Computed values

1. third transition state in the aqueous cleavage of the Si-Si bond of SiH(OH)-Si on an edge of a ten-atom cage cut from silicon and capped with H, as on a (100) face (a cluster model of silicon) by HF2⁻, 3 further explicit waters, etchant at 1 mol/L, associative path; at this point: H transfer: B3LYP-D4/C-PCM distance between the central Si and the leaving Si 4.164 Å, modulus of the imaginary frequency ω_i 932 cm-1
2. the second transition state in the aqueous cleavage of the Si-Si bond of SiH2(OH)-SiH2F (a cluster model of silicon) by OH⁻, 3 further explicit waters, etchant at 1 mol/L, associative path; at this point: Si-Si breaks: B3LYP-D4/C-PCM distance between the central Si and the leaving Si 2.911 Å, modulus of the imaginary frequency ω_i 71 cm-1
3. first transition state in the aqueous oxidation of the Si-Si bond of SiH3-SiH3 (a cluster model of silicon) by H2O2, 3 further explicit waters, etchant at 1 mol/L, multistep oxidation; at this point: Si-O forms and 2 H transfers: B3LYP-D4/C-PCM distance between the central Si and the leaving Si 2.346 Å, modulus of the imaginary frequency ω_i 248 cm-1, interatomic distance r(Si-O) for the developing bond 2.128 Å, ∠(forming bond, bond to LG) 90 degrees
4. second intermediate in the aqueous oxidation of the Si-Si bond of Si(OH)3-SiH3 (a cluster model of silicon) by H2O2, 2 further explicit waters, etchant at 1 mol/L, multistep oxidation; at this point: adduct: B3LYP-D4/C-PCM distance between the central Si and the leaving Si 2.354 Å
5. third transition state in the aqueous oxidation of the Si-Si bond of SiF3-SiH3 (a cluster model of silicon) by HO2⁻, 3 further explicit waters, etchant at 1 mol/L, multistep oxidation; at this point: Si-O forms and 3 H transfers: B3LYP-D4/C-PCM distance between the central Si and the leaving Si 2.402 Å, modulus of the imaginary frequency ω_i 630 cm-1, interatomic distance r(Si-O) for the developing bond 1.884 Å, ∠(forming bond, bond to LG) 86 degrees
6. first transition state in the aqueous cleavage of the Si-Si bond of Si(OH)2-Si on an edge of a ten-atom cage cut from silicon and capped with H, as on a (100) face (a cluster model of silicon) by HF, 3 further explicit waters, etchant at 1 mol/L, associative path; at this point: Si-F forms and 2 H transfers: B3LYP-D4/C-PCM distance between the central Si and the leaving Si 2.369 Å, modulus of the imaginary frequency ω_i 74 cm-1, interatomic distance r(Si-F) for the developing bond 1.985 Å, ∠(forming bond, bond to LG) 84 degrees
7. intermediate in the aqueous cleavage of the Si-Si bond of Si(SiH3)F2-SiH3 (a cluster model of silicon) by HF, 2 further explicit waters, etchant at 1 mol/L, associative path; at this point: adduct: B3LYP-D4/C-PCM distance between the central Si and the leaving Si 2.350 Å
8. second intermediate in the aqueous cleavage of the Si-Si bond of Si(OH)-Si under the dimer of a nine-atom cage cut from Si(100) and capped with H (a cluster model of silicon) by OH⁻, 3 further explicit waters, etchant at 1 mol/L, associative path; at this point: with the bond broken and a new group on the center: B3LYP-D4/C-PCM distance between the central Si and the leaving Si 4.066 Å
9. first transition state in the aqueous oxidation of the Si-Si bond of SiH2(OH)-SiH2BH3⁻ (a cluster model of boron-doped silicon) by H2O2, 3 further explicit waters, etchant at 1 mol/L, multistep oxidation; at this point: Si-O forms and 3 H transfers: B3LYP-D4/C-PCM distance between the central Si and the leaving Si 2.363 Å, modulus of the imaginary frequency ω_i 567 cm-1, interatomic distance r(Si-O) for the developing bond 1.946 Å, ∠(forming bond, bond to LG) 94 degrees
10. transition state of the gas-phase oxidative addition NbCp(CO)3 + Si2H6 → Nb(SiH3)2Cp(CO)3, singlet path: ωB97X-D3(BJ) breaking Si–Si bond length 2.38 Å, Mayer bond order (MBO) of the Si–Si bond being broken 0.77, Nb-Si distance (shorter forming bond) 2.85 Å, Nb-Si Mayer bond order (shorter forming bond) 0.35, Nb-Si distance (longer forming bond) 3.09 Å, Nb-Si Mayer bond order (longer forming bond) 0.28
11. the second intermediate in the aqueous cleavage of the Si-Si bond of SiF-Si under the dimer of a nine-atom cage cut from Si(100) and capped with H (a cluster model of silicon) by HF2⁻, 3 further explicit waters, etchant at 1 mol/L, associative path; at this point: with the bond broken and a new group on the center: B3LYP-D4/C-PCM distance between the central Si and the leaving Si 3.839 Å
12. the intermediate in the aqueous cleavage of the Si-Si bond of SiH(GeH3)(SiH3)-SiH3 (a cluster model of SiGe) by HF2⁻, 3 further explicit waters, etchant at 1 mol/L, associative path; at this point: adduct: B3LYP-D4/C-PCM distance between the central Si and the leaving Si 2.339 Å, new Si–F bond length 1.851 Å, new bond–leaving group bond angle 94 degrees
13. first transition state in the aqueous oxidation of the Si-Si bond of Si(GeH3)2(OH)-SiH3 (a cluster model of SiGe) by peracetic acid, 3 further explicit waters, etchant at 1 mol/L, multistep oxidation; at this point: Si-O forms and 2 H transfers: B3LYP-D4/C-PCM distance between the central Si and the leaving Si 2.351 Å, modulus of the imaginary frequency ω_i 81 cm-1, interatomic distance r(Si-O) for the developing bond 2.182 Å, ∠(forming bond, bond to LG) 86 degrees
14. second transition state in the aqueous cleavage of the Si-Si bond of Si(OH)3-SiH2OH (a cluster model of silicon) by water, 3 further explicit waters, in pure water, associative path; at this point: H transfer: B3LYP-D4/C-PCM distance between the central Si and the leaving Si 2.361 Å, modulus of the imaginary frequency ω_i 428 cm-1
15. intermediate in the aqueous oxidation of the Si-Si bond of SiH2(SiH3)-SiH3 (a cluster model of silicon) by H2O2 with NH3, 3 further explicit waters, etchant at 1 mol/L, its parts already together, multistep oxidation; at this point: adduct: B3LYP-D4/C-PCM distance between the central Si and the leaving Si 2.346 Å, new Si–O bond length 1.995 Å, new bond–leaving group bond angle 92 degrees
16. third transition state in the aqueous cleavage of the Si-Si bond of Si(OH)-Si under the dimer of a nine-atom cage cut from Si(100) and capped with H (a cluster model of silicon) by HF2⁻, 3 further explicit waters, etchant at 1 mol/L, associative path; at this point: 3 H transfers: B3LYP-D4/C-PCM distance between the central Si and the leaving Si 3.916 Å, modulus of the imaginary frequency ω_i 989 cm-1
17. second transition state in the aqueous oxidation of the Si-Si bond of SiHF2-SiH3 (a cluster model of silicon) by HO2⁻, 3 further explicit waters, etchant at 1 mol/L, multistep oxidation; at this point: Si-O forms and Si-O breaks: B3LYP-D4/C-PCM distance between the central Si and the leaving Si 2.356 Å, modulus of the imaginary frequency ω_i 51 cm-1
18. second transition state in the aqueous cleavage of the Si-Si bond of SiH2(OH)-SiH(SiH3)2 (a cluster model of silicon) by water, 3 further explicit waters, in pure water, direct path with no adduct; at this point: H transfer: B3LYP-D4/C-PCM distance between the central Si and the leaving Si 4.538 Å, modulus of the imaginary frequency ω_i 930 cm-1
19. RuCl2(CO)2 + Si2H6 → Ru(SiH3)2Cl2(CO)2 (gas phase, oxidative addition): ωB97X-D3(BJ) (remark: a species has a lower, rearranged form; the path may end in a higher isomer of the product; a species is a high-lying triplet, not what would really form) Si–Si distance of the broken bond in the product 4.99 Å, Mayer bond order of the broken Si–Si bond in the product 0.07, new Ru–Si bond length in the product 2.49 Å, MBO of the newly formed Ru–Si bond in the product 0.65, Hirshfeld partial charge on Ru in the reaction product 0.22 e
20. second intermediate in the aqueous cleavage of the Si-Si bond of SiH2(OH)-Si(SiH3)(GeH3)2 (a cluster model of SiGe) by F⁻, 3 further explicit waters, etchant at 1 mol/L, associative path; at this point: with the bond broken and a new group on the center: B3LYP-D4/C-PCM distance between the central Si and the leaving Si 4.380 Å, new Si–F bond length 1.632 Å, new bond–leaving group bond angle 135 degrees
21. first transition state in the aqueous cleavage of the Si-Si bond of Si(SiH3)(OH)F-SiH3 (a cluster model of silicon) by F⁻, 3 further explicit waters, etchant at 1 mol/L, associative path; at this point: Si-F forms: B3LYP-D4/C-PCM distance between the central Si and the leaving Si 2.346 Å, modulus of the imaginary frequency ω_i 49 cm-1, interatomic distance r(Si-F) for the developing bond 2.185 Å, ∠(forming bond, bond to LG) 79 degrees
22. second transition state in the aqueous cleavage of the Si-Si bond of Si(OH)3-SiH2OH (a cluster model of silicon) by F⁻, 3 further explicit waters, etchant at 1 mol/L, associative path; at this point: Si-Si breaks: B3LYP-D4/C-PCM distance between the central Si and the leaving Si 3.094 Å, modulus of the imaginary frequency ω_i 137 cm-1
23. first transition state in the aqueous cleavage of the Si-Si bond of Si(SiH3)(OH)F-SiH3 (a cluster model of silicon) by HF, 3 further explicit waters, etchant at 1 mol/L, associative path; at this point: Si-F forms and 2 H transfers: B3LYP-D4/C-PCM distance between the central Si and the leaving Si 2.347 Å, modulus of the imaginary frequency ω_i 122 cm-1, interatomic distance r(Si-F) for the developing bond 2.281 Å, ∠(forming bond, bond to LG) 79 degrees
24. the intermediate in the aqueous cleavage of the Si-Si bond of Si(OSiH3)2(SiH3)-SiH3 (a cluster model of silicon under its native oxide) by HF, 3 further explicit waters, etchant at 1 mol/L, associative path; at this point: adduct: B3LYP-D4/C-PCM distance between the central Si and the leaving Si 2.355 Å, new Si–F bond length 1.795 Å, new bond–leaving group bond angle 87 degrees
25. first transition state in the aqueous oxidation of the Si-Si bond of SiH-Si across the dimer of a nine-atom cage cut from Si(100) and capped with H (a cluster model of silicon) by H2O2, 3 further explicit waters, etchant at 1 mol/L, multistep oxidation; at this point: Si-O forms and 2 H transfers: B3LYP-D4/C-PCM distance between the central Si and the leaving Si 2.379 Å, modulus of the imaginary frequency ω_i 378 cm-1
26. first transition state in the aqueous oxidation of the Si-Si bond of Si(OH)2-Si on an edge of a ten-atom cage cut from silicon and capped with H, as on a (100) face (a cluster model of silicon) by HO2⁻, 3 further explicit waters, etchant at 1 mol/L, multistep oxidation; at this point: Si-O forms: B3LYP-D4/C-PCM distance between the central Si and the leaving Si 2.392 Å, modulus of the imaginary frequency ω_i 152 cm-1, interatomic distance r(Si-O) for the developing bond 2.376 Å, ∠(forming bond, bond to LG) 176 degrees
27. the third transition state in the aqueous oxidation of the Si-Si bond of Si(OH)-Si at a corner of a ten-atom cage cut from silicon and capped with H, as on a (111) face (a cluster model of silicon) by H2O2, 3 further explicit waters, etchant at 1 mol/L, multistep oxidation; at this point: Si-O forms, Si-Si breaks, O-O breaks and 2 H transfers: B3LYP-D4/C-PCM distance between the central Si and the leaving Si 2.485 Å, modulus of the imaginary frequency ω_i 191 cm-1
28. intermediate formed when Si2H6 oxidatively adds to Pt(CH3)2 in the gas phase to afford Pt(SiH3)2(CH3)2, singlet, with both the old and the new bonds: ωB97X-D3(BJ) Si–Si distance (breaking bond) 2.29 Å, Mayer BO for the Si-Si bond that undergoes cleavage 0.97, Pt–Si separation for the bond created by the reaction 2.47 Å
29. first intermediate in the aqueous cleavage of the Si-Si bond of SiH2(SiH3)-SiH3 (a cluster model of silicon) by F⁻, 1 further explicit water, etchant at 1 mol/L, associative path; at this point: adduct: B3LYP-D4/C-PCM distance between the central Si and the leaving Si 2.344 Å, new Si–F bond length 1.906 Å, new bond–leaving group bond angle 92 degrees
30. gas-phase oxidative addition MoCp(CO)(NO) + Si2H6 → Mo(SiH3)2Cp(CO)(NO): ωB97X-D3(BJ) Si–Si distance of the broken bond in the product 4.68 Å, Mayer bond order of the broken Si–Si bond in the product 0.00, new Mo–Si bond length in the product 2.51 Å, MBO of the newly formed Mo–Si bond in the product 0.82, Hirshfeld partial charge on Mo in the reaction product 0.31 e
31. the first transition state in the aqueous cleavage of the Si-Si bond of SiF3-SiH3 (a cluster model of silicon) by HF2⁻, 3 further explicit waters, etchant at 1 mol/L, associative path; at this point: Si-F forms: B3LYP-D4/C-PCM distance between the central Si and the leaving Si 2.320 Å, modulus of the imaginary frequency ω_i 136 cm-1, interatomic distance r(Si-F) for the developing bond 2.290 Å, ∠(forming bond, bond to LG) 76 degrees
32. first transition state in the aqueous cleavage of the Si-Si bond of Si(SiH3)(CH3)(OH)-SiH3 (a cluster model of silicon with carbon) by OH⁻, 3 further explicit waters, etchant at 1 mol/L, associative path; at this point: Si-O forms and H transfer: B3LYP-D4/C-PCM distance between the central Si and the leaving Si 2.352 Å, modulus of the imaginary frequency ω_i 810 cm-1, interatomic distance r(Si-O) for the developing bond 2.899 Å, ∠(forming bond, bond to LG) 71 degrees